| Compound | Symmetry | System | Theory | Result |
|---|---|---|---|---|
| Ba2La2CuAgO8 | Amm2 | - | r²SCAN | DOS within ~0.4 eV of E<sub>F</sub> 0.246 states/eV per atom |
| FeGaIn | Pmmm | spins ferromagnetic | WC | DOS within ~0.4 eV of E<sub>F</sub> 0.742 states/eV per atom; degree of spin polarisation around E<sub>F</sub> -27.18 %; maximum atom-resolved spin moment 0.820 μB |